DFT results

Crystal & Space group & measured & Method & Result \\
\hline
GeV4S8 & F-43m & density 3.932 g/cm³ (cubic, calculated from X-ray cell) & r2SCAN meta-GGA & density 3.77 g cm⁻³; E$_{hull}$ (compound itself excluded from the hull) 4 meV/atom; cohesive energy of the solid 4.59 eV per atom \\
BaYSi$_{4}$N$_{7}$ & P6$_{3}$mc & - & r²SCAN+rVV10 & formation energy from the elements -1.55 eV per atom \\
Mg4SiS6 & Cc & - & HSE06 hybrid DFT & calculated minimum vertical gap between the valence and conduction bands 3.81 eV \\
La$_{2}$Cu$_{6}$P$_{5}$ & I4/mmm & - & r2SCAN meta-GGA & atomic volume 16.2 A^3/atom \\